Calculated properties

PbMg2O4 (Fd-3m) by r2SCAN → shear modulus G 55 GPa, modulus of elasticity in tension 146 GPa
YRh5 (P6/mmm), (11-20) surface by r2SCAN → electron work function 4.28 eV